Formula, Space group, Case, Functional, Result
ordered In1.5Al0.5O3, R3, (10-10)-plane biaxial strain: -2.4%, MACE-MPA-0 (machine-learned potential), volume 11.6 Å³/atom
ordered W0.5Mo0.5O3, P2_1, -0.75% strain applied along the [010] axis, PBE, computed band gap 1.47 eV
FeI2, -, "two-dimensional structure, both in-plane lattice constants changed by -1.2%", HSE03, net moment 1.33 μB/atom
ordered Ta0.5Nb0.5C, P3m1, lattice fixed to that of TaNbN2, rSCAN, density of states within about 0.2 eV of the Fermi level 0.613 states/eV per atom; mean Fermi velocity 4.194 10⁵ m/s
CuIn4, I4/mmm, -, PBE, density of states within about 0.2 eV of the Fermi level 0.403 states/eV per atom
orthorhombic InS, -, (001)-plane biaxial strain: -1.5%, PBEsol, longest distance from In to its first shell of neighbours 2.747 Å; strain normal to the (001) plane 0.866 %
PbZnSeTe, R3m, lattice fixed to that of CaZnSeTe, PBE, computed band gap 0.00 eV
KLaHf2O6, Amm2, under 4 GPa pressure, PBEsol, lattice constant a 8.171 Å; lattice constant b 5.702 Å; lattice constant c 5.714 Å; density 7.871 g/cm³; mean distance to the nearest neighbour 2.168 Å; shortest distance from O to its first shell of neighbours 2.018 Å